DFT results

compound & case & theory & remark & calculated change in the band gap on doping (between the host-like band edges) [eV] \\
\hline
ZnTe:N (F-43m, N_N = 5.6×10²⁰ cm⁻³, 3.12% of Te sites) & regular array of uncharged dopant atoms, r2SCAN+rVV10-optimized cell of the undoped host, spin-orbit effects omitted & LAK on r2SCAN geometries & the same calculation in HSE06 missed its lab check & -0.511 \\
GaN:B (P63mc, [B] = 2.7×10²¹ cm⁻³, 6.25% of Ga sites) & periodically repeated neutral dopants, lattice constants fixed at the undoped r2SCAN values, no SOC & TASK on r2SCAN geometries & the same calculation in HSE06 missed its lab check & -0.173 \\
GaAlAs$_{2}$ (P-4m2) with a substitutional Si concentration of 6.8×10²⁰/cm³ (3.12% of As lattice sites) & ordered alloy, periodically repeated neutral dopants, lattice constants fixed at the undoped r2SCAN values, no SOC & LAK on r2SCAN geometries & the same calculation in HSE06 missed its lab check & -0.069 \\
H_O-doped Zn$_{2}$SnO$_{4}$ (P$_{4122}$) at 6.25% site fraction, 3.1×10²¹ H/cm³ & neutral dopants in a periodic supercell, site with 3 Zn and 1 Sn neighbours, lattice fixed at the undoped host's r2SCAN values, site symmetry 1, without spin-orbit coupling & TASK on r2SCAN geometries & not checked against measurements; its carriers are neither clearly free nor bound & 0.399 \\
InAs:Hg (F-43m, N_Hg = 2.8×10²⁰ cm⁻³, 1.56% of In sites) & regular array of uncharged dopant atoms, r2SCAN+rVV10-optimized cell of the undoped host, spin-orbit effects omitted & DFT-r2SCAN & the same calculation in HSE06 missed its lab check & -0.047 \\
O-doped 2H-MoS$_{2}$ (P63/mmc, 6.25% of S sites substituted, 2.3×10²¹ cm⁻³) & bulk layered host at its undoped r2SCAN+rVV10 lattice constants, regularly spaced neutral dopants, without spin-orbit effects & HSE06 on r2SCAN+rVV10 geometries & this method missed its lab check; other states lie between the host-like edges & 0.021 \\
GaAs (space group F-43m) doped with Y to 1.4×10²¹ cm⁻³ (6.25% substitution of Ga) & periodically repeated neutral dopants, lattice constants fixed at the undoped r2SCAN values, no SOC & DFT-r2SCAN & the same calculation in HSE06 missed its lab check & 0.224 \\
GaAlAs$_{2}$ (P-4m2) at a substitutional Cd doping level of 1.4×10²¹/cm³ (12.5% of Al positions) & ordered alloy, periodically repeated neutral dopants, lattice constants fixed at the undoped r2SCAN values, no SOC & DFT-r2SCAN & the same calculation in HSE06 missed its lab check & -0.121 \\
ZnSe (space group F-43m) doped with P to 1.4×10²¹ cm⁻³ (6.25% substitution of Se) & periodically repeated neutral dopants, lattice constants fixed at the undoped r2SCAN values, no SOC & HSE06 on r2SCAN geometries & this method missed its lab check & -0.078 \\
InAs (F-43m) at a substitutional Tl doping level of 2.8×10²⁰ cm⁻³ (In-site dopant fraction x = 1.56%) & periodic array of neutral dopants, at the undoped r2SCAN+rVV10 lattice, no spin-orbit coupling & LAK on r2SCAN geometries & the same calculation in HSE06 missed its lab check & -0.034 \\
F-doped rutile GeO$_{2}$ (P42/mnm) with 1.04% of the O sites substituted (7.5×10²⁰ cm⁻³) & periodically repeated neutral dopants, lattice constants fixed at the undoped r2SCAN values, no SOC & LAK on r2SCAN geometries & the same calculation in HSE06 missed its lab check & -0.044 \\
germanium-doped anatase TiO$_{2}$ (I41/amd), 6.25% Ti-site substitution, 1.8×10²¹ cm⁻³ & periodically repeated neutral dopants, lattice constants fixed at the undoped r2SCAN values, no SOC & DFT-r2SCAN & the same calculation in HSE06 missed its lab check; other states lie between the host-like edges & 0.054 \\
BAs (space group F-43m) doped with Ge to 1.1×10²¹ cm⁻³ (3.12% substitution of B) & periodically repeated neutral dopants, lattice constants fixed at the undoped r2SCAN values, no SOC & TASK on r2SCAN geometries & the same calculation in HSE06 missed its lab check & -0.092 \\
Si$_{3}$Ge (space group P-4m2) with substitutional P occupying 1.04% of the Si sublattice (3.8×10²⁰ atoms/cm³) & ordered alloy, neutral-dopant supercell, site adjacent to 4 Si atoms, cell held at the pristine r2SCAN lattice, -42m point symmetry at the site, spin-orbit coupling omitted & TASK on r2SCAN geometries & the same calculation in HSE06 missed its lab check; another form is close in energy, and other methods may prefer it & -0.011 \\
MgZnO$_{2}$, Pmc2₁ phase, with 6.25% of O replaced by H (2.6 × 10^21 cm^-3) & ordered alloy, periodic array of neutral dopants, site beside 2 Mg and 2 Zn, at the undoped r2SCAN lattice, site symmetry m, no spin-orbit coupling & DFT-r2SCAN & the same calculation in HSE06 missed its lab check; another form is close in energy, and other methods may prefer it & 0.523 \\
InP (space group F-43m) doped with Ca to 1.2×10²¹ cm⁻³ (6.25% substitution of In) & regular array of uncharged dopant atoms, r2SCAN+rVV10-optimized cell of the undoped host, spin-orbit effects omitted & DFT-r2SCAN & the same calculation in HSE06 missed its lab check & 0.163 \\
c-SrTiO$_{3}$:H (Pm-3m) with H_O on 4.17% of O sites, 2.1×10²¹ cm⁻³ & periodically repeated neutral dopants, lattice constants fixed at the undoped r2SCAN values, no SOC & LAK on r2SCAN geometries & the same calculation in HSE06 missed its lab check & 0.240 \\
InSb:Be (F-43m, N_Be = 2.3×10²⁰ cm⁻³, 1.56% of In sites) & regular array of uncharged dopant atoms, r2SCAN+rVV10-optimized cell of the undoped host, spin-orbit effects omitted & DFT-r2SCAN & the same calculation in HSE06 missed its lab check & 0.015 \\
BAs (space group F-43m) doped with S to 2.3×10²¹ cm⁻³ (6.25% substitution of As) & periodically repeated neutral dopants, lattice constants fixed at the undoped r2SCAN values, no SOC & LAK on r2SCAN geometries & the same calculation in HSE06 missed its lab check & -0.007 \\
InSb:Mg (F-43m, N_Mg = 9.0×10²⁰ cm⁻³, 6.25% of In sites) & regular array of uncharged dopant atoms, r2SCAN+rVV10-optimized cell of the undoped host, spin-orbit effects omitted & HSE06 on r2SCAN geometries & this method missed its lab check & 0.119 \\
cubic BN (F-43m) with Be on 3.12% of the B sites (2.7×10²¹ cm⁻³) & periodic array of neutral dopants, at the undoped r2SCAN lattice, no spin-orbit coupling & TASK on r2SCAN geometries & the same calculation in HSE06 missed its lab check & -0.016 \\
α-phase Ga$_{2}$O$_{3}$ (space group R-3c) with 6.25% of the Ga atoms replaced by Sn (2.6×10²¹ cm⁻³) & periodically repeated neutral dopants, lattice constants fixed at the undoped r2SCAN values, no SOC & HSE06 on r2SCAN geometries & this method missed its lab check & -0.355 \\
Si3Ge (P-4m2) with Tl on 12.5% of the Ge sites (1.5×10²¹ cm⁻³) & ordered alloy, periodic array of neutral dopants, at the undoped r2SCAN lattice, no spin-orbit coupling & HSE06 on r2SCAN geometries & this method missed its lab check & -0.320 \\
3C-SiC (F-43m) with Pb on 3.12% of the Si sites (1.5×10²¹ cm⁻³) & periodic array of neutral dopants, at the undoped r2SCAN lattice, no spin-orbit coupling & TASK on r2SCAN geometries & the same calculation in HSE06 missed its lab check & 0.016 \\